Computed values

Formula & Space group & Functional & Total spin magnetic moment with spin-orbit coupling [μB per formula unit] \\
\hline
HfNi7 & Fm-3m & r2SCAN & 3.02 \\
Ta$_{5}$Te$_{8}$ & C2/m, no. 12 & r²SCAN+rVV10 & 1.28 \\
NaSr$_{2}$WO$_{6}$ & P2$_{1}$/c, no. 14 & r2SCAN & 1.00 \\
BaIrZnIn$_{2}$ & P4/mmm, no. 123 & r2SCAN & 0.27 \\
GaNb$_{4}$Te$_{6}$Se$_{2}$ & Imm2, no. 44 & r²SCAN+rVV10 & 0.99 \\
La$_{4}$RhAsTe$_{2}$ & P2/m, no. 10 & r²SCAN+rVV10 & 0.37 \\
Ce2Np2N7 & Fd-3m & r2SCAN & 0.92 \\
Hg$_{2}$V$_{3}$Cl$_{8}$ & C2/m, no. 12 & r²SCAN+U+rVV10 & 7.27 \\
Sc$_{4}$Hf & Cmmm, no. 65 & r2SCAN & 0.15 \\
Li$_{3}$Pa$_{3}$Se$_{8}$ & R$\bar{3}$m, no. 166 & r²SCAN+rVV10 & 1.75 \\
La$_{3}$GaSb & P2$_{1}$/m, no. 11 & r²SCAN+rVV10 & 1.52 \\
Al1 Bi1 La6 & P4/mmm & r2SCAN & 1.71 \\
Sc$_{6}$NiSn$_{2}$ & P$\bar{6}$2m, no. 189 & r2SCAN & 3.90 \\
Sc$_{7}$Au$_{2}$Se$_{2}$ & Imm2, no. 44 & r2SCAN & 1.83 \\
La$_{10}$Ge$_{3}$Te$_{3}$ & P$\bar{6}$2m, no. 189 & r2SCAN & 3.08 \\
Ta6MoFe5 & Cmmm & r2SCAN & 0.80 \\